{"formula": "Hg₂Cd₂S₃Te", "sg": "R3m, #160", "xc": "GGA-PBEsol", "volume [Å³/atom]": 27}
{"formula": "ordered CdS₀.₂₅Te₀.₇₅", "sg": "P3m1, #156", "xc": "PBEsol+D3(BJ)", "volume [Å³/atom]": 30}